DFT results

Task: estimate the HSE06 on r2SCAN geometries result for an H atom (neighbours Ga at 1.60 Å (which has 4 O); nearest O at 2.48 and 2.48 Å) at an O vacancy holding two H (charge 0; as two H on metals; the missing O was bonded to 3 Ga; nearest metals Ga at 1.6 Å, Ga at 2.1 Å, Ga at 2.8 Å, Ga at 2.9 Å and Zn at 3.3 Å) in amorphous InGaZnO4 quenched at 3 K/ps (remark: such values missed their lab check, which had only other elements; a learned potential made the glass; includes a lasting rearrangement of the glass).
Answer: ²H quadrupolar coupling constant (C_Q) 0.062 MHz and electric-field-gradient (EFG) asymmetry η 0.30